{"formula": "MgAg2Zn", "sg": "Fm-3m, cubic", "case": "(100) surface, outermost layer a half-occupied layer of Ag, subsurface MgZn", "xc": "DFT-r2SCAN", "tensile surface stress τ averaged over in-plane directions [N/m]": 0.5}